{"formula": "InGa2AsSb2", "sg": "P3m1", "xc": "r2SCAN meta-GGA", "lattice constant a [Å]": 4.333, "lattice constant c [Å]": 10.67, "density [g/cm³]": 5.482, "mean distance to the nearest neighbour [Å]": 2.628, "shortest distance from As to its first shell of neighbours [Å]": 2.599, "longest distance from As to its first shell of neighbours [Å]": 2.639}